First-principles data

We ran DFT (r2SCAN) on a two-dimensional crystal of ScAlCl6 and found that its computed direct band gap is 4.370 eV.
When ZrTiSe2S2 (P2/m) is calculated with optB88-vdW (remark: doubtful: the gap is so narrow that the bands may be crossed or inverted), the computed direct band gap is 0.210 eV.